Simulation summary

* Zr-Cu-Ga compound ZrCu4Ga (F-43m, #216): GGA-PBEsol (remark: without LO-TO splitting) top zone-centre optical mode 344 cm^-1